DFT results

crystal; symmetry; system; functional; vacuum work function [eV]
(0001)-oriented Y3NiAl3Ge2 surface; #189; Al3Ge2-terminated, with Y3Ni beneath; r2SCAN; 4.91
(100)-oriented ScCoSi surface; #62; Sc-terminated, with Co beneath; r2SCAN; 2.73
(10-11)-oriented Ni3Cu surface; #187; Ni-terminated, with Ni and Ni beneath; r2SCAN; 4.72
(101)-oriented Mg4Pt3Au surface; #123; terminated by half a layer of Pt, with Mg and Pt beneath; r2SCAN; 3.74
(001)-oriented Ho3Al2 surface; #136; Al-terminated, with Ho beneath; r2SCAN; 3.33
(001)-oriented YTiSi surface; #129; Y-terminated, with Si beneath; r2SCAN; 2.79
(110)-oriented Cu2MnGaS4 surface; #121; Cu2S2-terminated, with MnGaS2 beneath; r2SCAN; 5.84
(110)-oriented Ag3CrF7 surface; #8; F-terminated, with Ag beneath; r2SCAN; 6.52
(010)-oriented Sc5Ga3 surface; #12; terminated by 2 Sc, with Sc beneath; r2SCAN; 3.27
(100)-oriented Ta3Al2C surface; #213; Al-terminated, with Ta beneath; r2SCAN; 4.20
(110)-oriented TiNiCuIn surface; #216; TiNiCuIn-terminated, with TiNiCuIn beneath; r2SCAN; 4.42
(20-1)-oriented Hf3Zr2Fe2 surface; #12; terminated by half a layer of Zr, with Hf beneath; r2SCAN; 3.20
(001)-oriented Mg2Rh3Zn surface; #65; terminated by 3 Rh, with Mg2Zn beneath; r2SCAN; 4.32
(001)-oriented Ba2NiIrIn4 surface; #38; Ba-terminated, with 2 In beneath; r2SCAN; 2.00
(100)-oriented Sc5Ag4Zn surface; #123; Ag4Zn-terminated, with 5 Sc beneath; r2SCAN; 4.11
Sc2Cr3Si4; P41212; (001) surface, ending in Cr over Sc; r2SCAN; 3.71